Simulation summary

monoclinic ordered Cd0.2Hg0.2Zn0.6Se (#8) by DFT (PBEsol) → threshold energy for strong absorption (10 per micrometer) 2.192 eV, optical reflectivity at a wavelength of 589 nm 27.87 %, n at 589 nm 3.174, n at 193 nm 1.940, extinction coefficient k at 193 nm 1.753
tetragonal Al2 Ta3 (#127) by DFT (PBEsol) → bulk modulus K 185 GPa
BaPt2In (R-3m) by DFT (PBEsol) → bulk modulus K 63 GPa
tetragonal ordered ScP0.5As0.5 (#123), substitutional Se impurity at the As site (SeAs), 1 in every 8 substituted by HSE06 hybrid DFT (remark: doubtful: it includes the strain energy of another functional's geometry) → substitution energy E_sub -1.05 eV
monoclinic Ge2 Pt3 Si2 (#12) by HLE17 → near-Fermi-level density of states (DOS, window half-width ≈ 0.2 eV) 0.305 states/eV per atom
monoclinic Hf2 S3 Se3 Zr1 (#8) by rev-vdW-DF2 (remark: doubtful) → electron band mass 0.49 m_e
C1 Y3, (11-20) film, t ≈ 7 Å, outermost Y atoms replaced with La by DFT (PBEsol) → mean distance to the closest neighbouring atom 2.556 Å, thickness t measured between outermost atomic centres 5.763 Å, minimum distance d_min from a substitution site to any atom in the rest of the slab 2.323 Å
orthorhombic Au1 Sb1 (#62), (001) surface plane, film 11.2 angstroms in thickness by r2SCAN meta-GGA (remark: doubtful) → computed E_gap 0.00 eV
cubic Al1 Hf1 Li1 Pt1 (#216), neutral missing Pt atom (VPt), supercell of 32 atoms by B3PW91 → computed widest DOS gap near the Fermi level EF 1.478 eV, computed highest occupied to lowest unoccupied eigenvalue gap 1.478 eV
Zn2CdHgTe2Se2 (C2) by HSE06 hybrid DFT → computed E_gap 1.30 eV
Ca3 Cu1 Pd1, (010) film, around 8 Å in thickness, indices relative to the ordered structure's axes, outermost Ca exchanged for Ba by HSE06 hybrid DFT → computed E_gap 0.00 eV
Ba8Sb5Te (I-4), neutral Te-on-Sb antisite (site 1 of 2), 28-atom cell by optB88-vdW (remark: doubtful: the average over energy may be far from the value at the Fermi level itself, and can even change the other way) → near-Fermi-level density of states (DOS, window half-width ≈ 0.4 eV) 0.563 states/eV per atom
rhombohedral Ca4 Ni1 O6 (#167) by PET-OMat-S+D3(BJ) (machine-learned potential) → Hill shear modulus 67.95 GPa, Young's modulus E in the Hill approximation 171.0 GPa, C11 197.6 GPa, C12 76.51 GPa, C13 66.38 GPa, C33 249.5 GPa
orthorhombic In1 Ni2 Zr2 (#65) by r2SCAN+rVV10 → volume 17.4 Å3/atom
monoclinic Ge3 Ni5 Pt3 Si5 (#8), substitutional Ru impurity at the Ni site (RuNi) (next to 3 Ge, 3 Ni, 1 Pt and 3 Si), 1 in every 10 substituted by r2SCAN meta-GGA → substitution energy E_sub -0.35 eV
orthorhombic As1 Ba2 Ga1 P1 (#59), (100) surface plane, film 4.3 angstroms in thickness by DFT (PBEsol) → near-Fermi-level density of states (DOS, window half-width ≈ 0.2 eV) 0.884 states/eV per atom
orthorhombic Au1 Ca1 In1 Mg1 (#36) by DFT (PBEsol) → bulk modulus K 58 GPa
scheelite-type ZrSiO4, substitutional Ru impurity at the Zr site (RuZr), 1 in every 4 substituted by TASK → total magnetization of the cell 2 μ_B, largest local magnetic moment (spin contribution) 1.704 μ_B
WGe2 (I4/mmm), Hf substituting for W, 1 in 9 by HSE06 hybrid DFT → near-Fermi-level density of states (DOS, window half-width ≈ 0.4 eV) 0.210 states/eV per atom
B2CS (I-42d), (110) surface, 10.2 Å film by HSEsol → computed E_gap 1.45 eV
RhZnSb (F-43m), (110) surface, 4.3 Å film by MVS (remark: doubtful) → near-Fermi-level density of states (DOS, window half-width ≈ 0.2 eV) 0.682 states/eV per atom
CdHgSeTe (Cm), Ag substituting for Cd (site 3 of 3), 16.7% Ag by r2SCAN meta-GGA → cell length a 19.70 Å, unit cell dimension b 4.471 Å, lattice parameter c 8.915 Å, average bond length at the dopant site (4 nearest neighbors) 2.734 Å, relative change in mean atomic volume -1.154 %
rhombohedral I2 Rb1 Tl1 (#166), (10-10) surface plane, film 8.7 angstroms in thickness by r2SCAN meta-GGA → mean distance to the closest neighbouring atom 3.351 Å, slab thickness between the outermost nuclei 7.947 Å, smallest interatomic separation 3.173 Å
orthorhombic Au1 Ca1 Zn2 (#63) by HSE06 hybrid DFT → near-Fermi-level density of states (DOS, window half-width ≈ 0.2 eV) 0.466 states/eV per atom